Calculated properties

[r²SCAN ΔSCF on r²SCAN+rVV10 geometries] hydroxylated monoclinic HfO₂(-111) surface (2.3 terminal OH/nm², 2.3 bridging OH/nm²), O atom (in C4H11O3Si; bonded to H and Si) of the adsorbed product of the step O-Si(OEt)3* + H2O → O-Si(OH)(OEt)2* + EtOH (earlier: Si(OEt)4 binds at O-H and loses OEt as EtOH), adsorbate coverage of 0.76 per nm² (remark: not checked against measurements; the product may have lower forms): ΔBE(O 1s) vs. gas-phase H₂O (reference O bonded to 2 H) = -2.96 eV, initial-state contribution to the O 1s core-level shift relative to O bonded to 2 H in gas-phase H₂O = -0.62 eV, final-state component ΔE_final of the O 1s shift from O bonded to 2 H in H₂O gas = -2.34 eV